Calculated properties

Task: estimate the transition-state theory on HSE06-D3(BJ)//r2SCAN+rVV10 result for trimethylaluminium adsorbed on a full inhibitor layer of bis(dimethylamino)dimethylsilane (bound by SiMe2(NMe2)2 + H* → SiC4H12N* + C2H7N; 2.1 per nm²) on amorphous SiO2 with 4.1 OH/nm² (10 Pa gas pressure, 1.45 nm² cell) (remark: not checked against measurements; one patch of a glass that a learned potential made; the slab has a lower form; with estimated vibrations).
Answer: log10 θeq of the intact molecule at 250 °C, neglecting reactions -3.1